At the DFT (PBE) level, ZrSiO₄ (zirconium silicate) in Ima2, #46 (3 GPa) shows a calculated smallest direct gap of 4.493 eV.